Computed values

According to r²SCAN+rVV10, a (11-1)-oriented NaHoCl4 surface in P-1 has an adsorption energy of CO by the try's functional of -0.52 eV.
According to r2SCAN, a (01-12)-oriented PbCdF6 surface in R-3 has an adsorption energy of CO by the try's functional of -0.39 eV.